Simulation summary

crystal	system	functional	remark	shift of the onset of the O K-edge absorption (relative to the same atom without the defect) [eV]	shift of the centroid of the O K-edge absorption (relative to the same atom without the defect) [eV]
amorphous InGaZnO4 with a low mass density of 4.75 g cm⁻³	O atom (of a hydroxyl; neighbours In at 2.18 Å (which has 5 O), In at 2.20 Å (6 O); H at 0.970 Å; 0.97 Å from the defect) at interstitial H (charge +1; as a hydroxyl; nearest metals In at 2.6 Å, In at 2.6 Å, Ga at 2.8 Å, Zn at 3.4 Å and In at 3.5 Å)	LAK with a full core hole on r²SCAN geometries	such values missed their lab check; a learned potential made the glass	2.29	1.36